Pd4LaCaGe2 (11-20) (space group P-6m2), t_film = 10.9 Å
functional: vdW-DF3-opt1
remark: doubtful: it includes the strain energy of another functional's geometry
surface energy: 1.23 J/m²

Sc7Y3 (010) (space group C2/m), t_film = 4.7 Å
functional: HISS
remark: doubtful: it includes the strain energy of another functional's geometry
surface energy: 0.96 J/m²

Rb2NaHgF6 (space group I4/m), (100) surface, 9.2 Å film
functional: DFT (PBEsol)
surface energy: 0.31 J/m²

TiFeP (space group P-62m), (10-10) surface, 10.2 Å film
functional: PET-OMat-S (machine-learned potential)
surface energy: 2.33 J/m²

Ta5W (space group Cmmm), (010) surface, 20.8 Å film
functional: r²SCAN+SOC
surface energy: 2.64 J/m²

Cu2Ni (0001) (space group P-3m1), t_film = 18.4 Å
functional: DFT (PBEsol)
surface energy: 1.74 J/m²

InSbTe4 (010) (space group C2/m), t_film = 4.3 Å
functional: mBEEF
remark: doubtful: it includes the strain energy of another functional's geometry
surface energy: 0.09 J/m²

IrFeTiHf (110) (space group F-43m), t_film = 8.8 Å
functional: MACE-MPA-0 (machine-learned potential)
surface energy: 1.82 J/m²

GaAg2S3 (010) (space group Cc), t_film = 12.0 Å
functional: HISS
remark: doubtful: it includes the strain energy of another functional's geometry
surface energy: 0.48 J/m²

Pd2Pt5Fe5 (100) (space group C2/m), t_film = 12.1 Å
functional: SevenNet-0 (machine-learned potential)
surface energy: 1.62 J/m²

WAl (space group P4/nmm), (100) surface, 13.0 Å film
functional: DFT (PBEsol)
surface energy: 2.92 J/m²

SnCaN2 (11-20) (space group R-3m), t_film = 13.2 Å
functional: DFT (PBEsol)
surface energy: 1.78 J/m²

MnV10 (100) (space group C2/m), t_film = 20.6 Å
functional: hybrid DFT (HSE06)
remark: doubtful: it includes the strain energy of another functional's geometry
surface energy: 2.96 J/m²

Bi2RhY (100) (space group P4/nmm), t_film = 6.8 Å
functional: r²SCAN+SOC
surface energy: 0.69 J/m²

PdMgSrGe2 (100) (space group I-4m2), t_film = 8.6 Å
functional: DFT (PBEsol)
surface energy: 1.04 J/m²

Cu4Sc3Si2 (10-10) (space group P-62m), t_film = 16.4 Å
functional: hybrid DFT (HSE06)
remark: doubtful: it includes the strain energy of another functional's geometry
surface energy: 1.89 J/m²

FrCdI3 (space group C2/m), (001) surface, 6.1 Å film
functional: HSE03
remark: doubtful: it includes the strain energy of another functional's geometry
surface energy: 0.03 J/m²

SnSi3C (space group Imm2), (010) surface, 7.5 Å film
functional: DFT (r2SCAN)
surface energy: 1.53 J/m²

Cu2Mg5Ca (010) (space group Immm), t_film = 12.3 Å
functional: DFT-LDA
remark: doubtful: it includes the strain energy of another functional's geometry
surface energy: 0.87 J/m²

WCo2Ni (space group I-4m2), (100) surface, 3.5 Å film
functional: EAM (force field)
surface energy: 2.24 J/m²

In2Ba4O (001) (space group I41/amd), t_film = 15.2 Å
functional: DFT (r2SCAN)
surface energy: 0.53 J/m²

RhSc3 (001) (space group Pnma), t_film = 9.0 Å
functional: DFT (PBEsol)
surface energy: 1.51 J/m²

Ti2CoS4 (001) (space group C2/m), t_film = 15.3 Å
functional: HISS
remark: doubtful: it includes the strain energy of another functional's geometry
surface energy: 1.65 J/m²

InSc3N4 (010) (space group Pmmn), t_film = 11.3 Å
functional: DFT (r2SCAN)
surface energy: 1.22 J/m²